First-principles data

| Formula | Case | Functional | Remark | Direct multiphonon electron capture cross-section at room temperature, charge state -2 [cm²] |
|---|---|---|---|---|
| 4H-silicon carbide | germanium substituting for silicon complexed with a silicon-site vacancy, Si_k–Si_k site pair, M(q = -2) = 2 μ_B, M(q = -3) = 1 μ_B | DD-r²SCAN + one-dimensional multiphonon theory with HSE06 coupling | the spin is unsure; the pair isn't bound at some charges; the carrier changes its orbital on the way; from an extrapolated curve; such values missed their lab check badly, and real capture can be far faster | 4.9e-21 |